First-principles data

Formula  System  Theory  Average H-Mo bond length to the surface before the kick [angstrom]  Bader charge on the kicked H atom before the kick [e]  avg. Bader charge (bonded Mo neighbors, pre-kick) [e]
clean Mo(110) + 3.6 H/nm²  recoil ejection of H from the surface, outermost H atom with 3 H-Mo bonds to the surface, recoil along the outward surface normal, 0.84 nm² cell, 0 K  r2SCAN meta-GGA  2.00  -0.45  0.08